{"compound": "(10-10) Fe3As surface", "space_group": "P6_3/mmc", "system": "film thickness 13.0 Å", "method": "r2SCAN", "DOS near E_F (about ±0.2 eV) [states/eV per atom]": 0.545, "spin polarization P close to the Fermi level [%]": -30.73, "highest spin moment of any atom [Bohr magnetons]": 2.899}
{"compound": "SbTaO4", "space_group": "Pnna", "system": "N-on-O substitution (2-fold site), 6.25% N-doped", "method": "PBEsol+SOC", "M_tot per cell [Bohr magnetons]": 1.004, "highest spin moment of any atom [Bohr magnetons]": 0.486, "magnitude of the largest atomic orbital magnetic moment [Bohr magnetons]": 0.003}
{"compound": "CoPtNi3Al3", "space_group": "P4mm", "system": "neutral Ni-on-Co antisite, 32-atom cell, from the pure elements", "method": "SevenNet-0 (machine-learned potential)", "E_form [eV]": -0.02}
{"compound": "PtSnTiS6", "space_group": "R3", "system": "2D sheet, 2-layer-thick film", "method": "HSE06+D3", "remark": "doubtful: the cells may differ in a second way, such as a distortion that only some of them made, so their differences needn't come from the stated change", "electron affinity (EA) [eV]": 5.29}
{"compound": "AlCoIrTi", "space_group": "P4mm", "system": "Cu-on-Ir substitution, substituted fraction x = 1/8", "method": "mBEEF", "DOS near E_F (about ±0.4 eV) [states/eV per atom]": 0.635}
{"compound": "(100) Al2ScSi surface", "space_group": "I-4m2", "system": "film thickness 9.7 Å", "method": "HSE06", "remark": "doubtful: it includes the strain energy of another functional's geometry", "surface formation energy [J/m^2]": 1.32}
{"compound": "L12 FeNi3", "space_group": "Pm-3m", "method": "MACE-MPA-0 (machine-learned potential)", "remark": "doubtful: the cell and its end members may not have kept one structure", "mixing energy relative to Ni and Fe in the Fm-3m structure [meV per atom]": -119.5}
{"compound": "Sn8Te5S3", "space_group": "Cm", "method": "GLLB-SC", "directionally averaged hole effective mass (harmonic mean) [mₑ]": 0.455}
{"compound": "AuAg2Ca3PSb2", "space_group": "Amm2", "method": "PBEsol", "mean atomic volume [A^3/atom]": 22.3}
{"compound": "(11-20) GaAcF6 surface", "space_group": "R-3m", "system": "film thickness 7.1 Å", "method": "HSE06", "electron affinity (EA) [eV]": 2.31}
{"compound": "Nb2TiMoC4", "space_group": "I-4m2", "system": "(100) surface, 6.6 Å film", "method": "r2SCAN", "DOS near E_F (about ±0.2 eV) [states/eV per atom]": 0.496}
{"compound": "ZnRu3Si2", "space_group": "P4/mmm", "method": "PET-MAD-S 1.6 (machine-learned potential)", "Voigt–Reuss–Hill shear modulus [GPa]": 110.3, "E_VRH [GPa]": 282.0, "C11 [GPa]": 380.9, "C12 [GPa]": 143.4, "C13 [GPa]": 126.8, "C33 [GPa]": 351.8}
{"compound": "CuBa2LiP2", "space_group": "P-6m2", "method": "PBEsol", "formation energy per atom [eV atom⁻¹]": -0.85}
{"compound": "W2Nb2STe7", "space_group": "P3m1", "system": "Cl-on-S substitution, substituted fraction x = 1/4", "method": "HISS", "DOS near E_F (about ±0.4 eV) [states/eV per atom]": 0.358}
{"compound": "InScLa2O6", "space_group": "P2_1/c", "method": "MACE-MPA-0 (machine-learned potential)", "Voigt–Reuss–Hill shear modulus [GPa]": 66.85, "E_VRH [GPa]": 174.4, "ν_VRH": 0.304, "longitudinal acoustic velocity (polycrystalline average) [km/s]": 6.126, "transverse acoustic velocity v_T in polycrystalline form [km/s]": 3.248, "Θ_D (elastic) [K]": 448.6}
{"compound": "Mg2VO4", "space_group": "Fd-3m", "method": "PBEsol+DMFT", "long-time d-shell moment in the paramagnet (maximum over sites) [Bohr magnetons]": 0.971, "highest instantaneous on-site magnetic moment of the d electrons [Bohr magnetons]": 1.526}
{"compound": "Y3Sc2AlPN5", "space_group": "P1", "system": "middle pair", "method": "r2SCAN+D3(BJ)-ATM", "E(pair) − E(isolated defects) [eV]": 0.227}
{"compound": "CaBiS2Br", "space_group": "C2/m", "system": "Cl substituting for S (4-fold site), 1 in 12", "method": "SevenNet-0 (machine-learned potential)", "ΔE_sub [eV]": -0.95}
{"compound": "LaRuSn", "space_group": "C2/m", "system": "(001) surface, 14.9 Å film", "method": "r2SCAN", "work function φ [eV]": 2.79}
{"compound": "Sr2CuSi2O7", "space_group": "P-421m", "method": "r2SCAN+D4", "formation energy per atom [eV atom⁻¹]": -2.85}
{"compound": "NiIrBaAs2", "space_group": "I-4m2", "method": "r2SCAN", "mean atomic volume [A^3/atom]": 20.9}
{"compound": "SnCd2SiAs4", "space_group": "I-4", "system": "Ga-on-Sn substitution, substituted fraction x = 1/4", "method": "PBEsol", "ΔE_sub [eV]": 0.12}
{"compound": "(010) Nb2ScB4 surface", "space_group": "Immm", "system": "film thickness 5.0 Å", "method": "r2SCAN", "work function φ [eV]": 4.30}
{"compound": "Bi2SbGaTe6", "system": "sheet", "method": "PBEsol", "electron affinity (EA) [eV]": 4.95}
{"compound": "Cu6Pd6Y", "space_group": "C2/m", "system": "neutral Pd-on-Cu antisite (site 2 of 2), 26-atom host supercell", "method": "PBEsol", "DOS near E_F (about ±0.4 eV) [states/eV per atom]": 0.368}
{"compound": "M'-LuTaO4", "space_group": "P2/c", "system": "Hf substituting for Lu, 1 in 4", "method": "HSE06", "remark": "doubtful: it includes the strain energy of another functional's geometry", "ΔE_sub [eV]": 1.86}
{"compound": "4Hb-tantalum disulphide", "method": "LDA", "DOS near E_F (about ±0.4 eV) [states/eV per atom]": 0.512}
{"compound": "Si2CN4", "space_group": "Aea2", "system": "Rh-on-Si substitution, 25% Rh-doped", "method": "WC", "M_tot per cell [Bohr magnetons]": 0.998, "highest spin moment of any atom [Bohr magnetons]": 0.367}
{"compound": "PdAu3Al", "space_group": "C2/m", "method": "HISS", "calculated band gap E_g [eV]": 0.00}
{"compound": "K2H2MnOF5", "space_group": "P2_1/m", "system": "P-on-O substitution, substituted fraction x = 1/4", "method": "HSE06", "remark": "not the ground state", "ΔE_sub [eV]": 5.02}
{"compound": "Ge4Se3Te", "space_group": "P2_1/m", "method": "r2SCAN+rVV10", "mean atomic volume [A^3/atom]": 24.9}
{"compound": "TiZrHfTe3Se3", "space_group": "Cm", "method": "optPBE-vdW", "DOS near E_F (about ±0.4 eV) [states/eV per atom]": 0.343}